Simulation summary

Sm2MnInO6 [P2_1/c]; r2SCAN+U; mean atomic volume: 12.7 Å³/atom
Zr2N2Se [I4/mmm]; HSE06; mean atomic volume: 16.0 Å³/atom
Hf3Te2 [I4/mmm], ISPIN = 1; r2SCAN+rVV10; mean atomic volume: 24.8 Å³/atom
Hf2V3N5 [C2/m]; r²SCAN; mean atomic volume: 10.4 Å³/atom
Y5Ir4Ge10 [P4/mbm]; r²SCAN; mean atomic volume: 19.1 Å³/atom
Ni6Cd2TlSn2 [R-3m]; r²SCAN; mean atomic volume: 16.3 Å³/atom
SrFe2Ge2 [C2/m]; r²SCAN; mean atomic volume: 18.7 Å³/atom
RbZn2GaSe3S [C2/c]; r²SCAN; mean atomic volume: 25.7 Å³/atom
SmNiSi2 [Cmcm]; r²SCAN; mean atomic volume: 16.7 Å³/atom
ordered In0.2Al0.8Sb [Imm2]; r2SCAN+rVV10; mean atomic volume: 30.2 Å³/atom
orthorhombic calcium ferrate(IV); r2SCAN+U; mean atomic volume: 10.7 Å³/atom
BaCuAu [P6_3/mmc]; r²SCAN; mean atomic volume: 26.5 Å³/atom
Li4UO5 [I4/m]; r2SCAN+rVV10; mean atomic volume: 9.8 Å³/atom
Li2Cu8Sn3 [P-3m1]; r2SCAN+rVV10; mean atomic volume: 14.3 Å³/atom
La2ReO5 [I4/m]; r2SCAN+rVV10; mean atomic volume: 14.9 Å³/atom
Na2MgHfTe4 [P2/m]; r2SCAN+rVV10; mean atomic volume: 28.4 Å³/atom
Sr3(SO4)F4 [Pmma]; HSE06; mean atomic volume: 14.6 Å³/atom
La3Bi2Ga3O12 [P1]; r²SCAN; mean atomic volume: 13.7 Å³/atom
Th3SnO7 [P4/nmm]; r²SCAN; mean atomic volume: 15.4 Å³/atom
Ti2MoN3 [P-3m1]; r²SCAN; mean atomic volume: 9.7 Å³/atom
CdRhO3 [R-3]; r²SCAN; mean atomic volume: 12.1 Å³/atom
Hg2Cd3SeS4 [I-4m2]; r2SCAN+rVV10; mean atomic volume: 25.9 Å³/atom
HgIn4Te3 [P2/c]; r2SCAN+rVV10; mean atomic volume: 29.2 Å³/atom
AgMgGaSe3 [Cm]; r2SCAN+rVV10; mean atomic volume: 25.1 Å³/atom
VSb2I2 [R-3m]; r2SCAN+rVV10; mean atomic volume: 34.0 Å³/atom
beryllium sulphide [R3m]; r²SCAN; mean atomic volume: 14.4 Å³/atom
PbZn(BO3)2 [P2/c]; r2SCAN+rVV10; mean atomic volume: 10.6 Å³/atom
AcSn3 [I4/mmm]; r²SCAN; mean atomic volume: 30.2 Å³/atom
TiTa2Au [P4/nmm]; r²SCAN; mean atomic volume: 17.4 Å³/atom
ordered ZrGe0.5Si0.5Se [P2_1/m]; r²SCAN; mean atomic volume: 19.0 Å³/atom
ZnAl2As2Te [Pmn21]; r²SCAN; mean atomic volume: 24.6 Å³/atom
Ti3Ge2Si [Pnma]; r²SCAN; mean atomic volume: 15.5 Å³/atom